DFT results

Zr$_2$Co$_3$Si$_4$ in Cmce, #64, (110) surface plane, t$_{film}$ = 7.2 Å by hybrid DFT (HSE06) → theoretical band gap 0.0 eV
PtAu$_4$Cu$_5$ in P4/mmm, #123 by EAM (force field) → bulk modulus 139 GPa
Pt7Cu in Fm-3m, Zn substituting for Cu, 1 in 4 by hybrid DFT (HSE06) → density of states within about 0.4 eV of the Fermi level 0.840 states/eV per atom
IrRhNi$_2$Al$_4$ in P4/mmm, #123, (110) surface plane, t$_{film}$ = 6.2 Å by DFT (r2SCAN) → work function 4.8 eV
MgHfCu$_4$ in F$\bar{4}$3m, #216, Pd dopant on a Cu site, 1 in every 16 substituted by DFT (r2SCAN) → lattice constant a 7.001 Å, mean distance from the doped site to its 6 nearest neighbours 2.546 Å, change in volume per atom 1.206 %
ordered Ba$_{0.5}$Ca$_{0.5}$Au in P4/mmm, #123, (110) surface plane, t$_{film}$ = 8.0 Å by hybrid DFT (HSE06) → theoretical band gap 0.0 eV
BaSr3Zn3F14 in P31m by SevenNet-0+D3(BJ) (machine-learned potential) → shear modulus (Hill average) 26.99 GPa, Young's modulus (Hill average) 71.53 GPa, highest zone-centre vibration of the computed cell 464.7 cm⁻¹, energy of mixing from Sr4Zn3F14 and Ba4Zn3F14 in the P-62m structure 13.13 meV/atom, Poisson's ratio (Hill average) 0.325, longitudinal speed of sound in a polycrystal 4.678 km/s
IrAlF$_6$ in R$\bar{3}$, #148, Rh dopant on an Ir site, 1 in every 4 substituted by HISS → theoretical widest gap near the Fermi level 4.708 eV, theoretical gap between filled and empty levels 4.708 eV
NbCu$_2$ in I4/mmm, #139, (101) surface plane, t$_{film}$ = 10.5 Å by BEEF-vdW → work function 4.6 eV
ordered Ga$_{0.5}$Al$_{0.5}$N in P4/nmm, #129 by DFT (LDA) → theoretical widest gap near the Fermi level 1.771 eV, theoretical gap between filled and empty levels 1.771 eV
Hf2In5 in P4/mbm, (100) surface, 5.1 Å film by WC (remark: doubtful: it includes the strain energy of another functional's geometry) → surface energy 1.1 J/m²
FeCoZn in I4mm, #107 by HISS → theoretical band gap 0.0 eV
LaRu$_2$NiGa$_4$ in R$\bar{3}$m, #166, (10$\bar{1}$0) surface plane, t$_{film}$ = 3.6 Å by DFT (PBEsol) → surface energy 1.5 J/m²
YAg2Al2 in Cmme, Cd substituting for Al (5-fold site), 1 in 12 by PET-MAD-S 1.6 (machine-learned potential) → substitution energy 0.6 eV
NaIBr3 in P-1 by hybrid DFT (HSE06) → theoretical smallest direct gap 2.624 eV
Ni$_5$Al$_2$Ge in C2/m, #12 by DFT (LDA) (remark: doubtful: the average over energy may be far from the value at the Fermi level itself, and can even change the other way) → density of states within about 0.4 eV of the Fermi level 0.569 states/eV per atom